Calculated properties

| formula | case | theory | remark | result |
|---|---|---|---|---|
| α-cristobalite SiO2(101) with a surface Si–CH3 density of 4.9 nm⁻² | surface Si atom (bonded to 3 O, and to F of the adsorbate; 2.3 Å below the adsorbate-free surface's top heavy atom) beside reacted F2 (split into CH3F (with CH3 from the slab, with no bond to the surface) and F (on Si)), surface coverage 0.61 nm⁻² | PBEsol ΔSCF on r2SCAN+rVV10 geometries | its lab check passed, but had no case like this; other products may be lower | Si 2p3/2 binding energy (referenced to the vacuum level of the adsorbate-free surface, calibrated to one measured line) 107.90 eV; Si 2p3/2 binding energy shift relative to the substrate peak 0.68 eV |
| clean (001)-oriented C54 TiSi2 surface | surface Si atom (bonded to 3 Si and 4 Ti, and to O of the adsorbate; level with the adsorbate-free surface's top heavy atom) beside intact adsorbed HCOOH, surface coverage 0.64 nm⁻² | RPBE ΔSCF on r2SCAN+rVV10 geometries | its lab check passed, but had no case like this; the thin slab distorts; the surface is metastable, as it has a lower form | binding energy Eb of the silicon 2p3/2 level with respect to the Fermi energy after calibration to one experimental line 99.85 eV; Si 2p3/2 binding energy shift relative to the substrate peak 0.77 eV |